r2SCAN+rVV10 gives Sn(100) on KBr(001) (rock salt structure) (remark: this method failed a lab check: a work of adhesion's change between two substrates) an interface separation energy of 0.260 J/m2, a min(W_sep, 2γ_metal) of 0.262 J/m2 and a contact angle θ of 124 deg.
r2SCAN+rVV10 predicts that Im-3m Li(110) on F-43m ScPdSb(110) (remark: this method failed a lab check: work of separation) has a work of separation per unit area of 1.57 J/m2.